Compound, Space group, Theory, Remark, Energy of mixing from La5GaSe4 and Y5GaSe4 in the I4/m structure [meV/atom]
LaY4GaSe4, #8, N12, doubtful: it includes the strain energy of another functional's geometry, 13.22